Simulation summary

crystal	system	method	remark	activation barrier (from the adsorbed state) [eV]
SiO2(101) surface (α-cristobalite) bearing 4.9 OH/nm² as single silanols	reaction O-Zr(C5H5)(NMe2)2* + O3 → O-Zr(C5H5)(NMe2)(NMeCH2-OOOH)* (oxidant's insertion; following O-H* + ZrCp(NMe2)3 → O-Zr(C5H5)(NMe2)2* + HNMe2; the grafted Zr is bonded to one O of the surface), 1.63 nm² simulation cell	r2SCAN+rVV10	not checked against measurements; a lower path may exist; an electron probably moves on adsorption; one determinant describes ozone poorly; the surface has already gained unpaired spins	0.52